Computed values

* C14 CeOs2 (P63/mmc): PBEsol with spin–orbit coupling phonon energy below which half of the resistivity at 77 K lies 9.3 meV
* RbCaAs (P4/nmm), electron transport: HSE06 with spin–orbit coupling Seebeck coefficient at 300 K (doping 1e+18 per cm³) -311 μV/K, Seebeck coefficient at 300 K (doping 1e+19 per cm³) -134 μV/K, Seebeck coefficient at 300 K (doping 1e+20 per cm³) -35 μV/K
* Ca6TiO8 (Fm-3m), electron transport: r2SCAN with spin–orbit coupling highest power factor over relaxation time (300 K) 14 ×10¹⁰ W/(m K² s), highest power factor over relaxation time (600 K) 26 ×10¹⁰ W/(m K² s), highest power factor over relaxation time (900 K) 26 ×10¹⁰ W/(m K² s)
* Mg3MoN4 (C2/m), electron transport: HSE06 with spin–orbit coupling Seebeck coefficient at 600 K (doping 1e+18 per cm³) -662 μV/K, Seebeck coefficient at 600 K (doping 1e+19 per cm³) -464 μV/K, Seebeck coefficient at 600 K (doping 1e+20 per cm³) -272 μV/K, Seebeck coefficient at 600 K (doping 1e+21 per cm³) -116 μV/K
* ZnTa2N4 (Fd-3m): r2SCAN mean electronic permittivity 11.04
* trirutile Ta2VO6: r2SCAN+U specific heat at 300 K 0.336 J/(g K)
* LuSBr (Pmmn): r2SCAN+rVV10 and r2SCAN electron Frohlich coupling 2.10, electron polaron binding 63 meV, electron polaron mass 0.95 m_e, hole Frohlich coupling 2.10, hole polaron binding 63 meV, hole polaron mass 0.98 m_e
* half-Heusler HfRhSb, T = 300 K: r2SCAN median free path (heat carriers) 47 nm, median speed (heat carriers) 2.4 km/s, median lifetime (heat carriers) 20 ps